Calculated properties

* Ag2ZnSnS4 [I-42m]: vdW-DF2 average volume per atom 25.6 Å³ per atom